Computed values

With DFT-r2SCAN, we obtain for GaIn6P5As2 in No. 107 a volume per atom of 21.2 A^3/atom.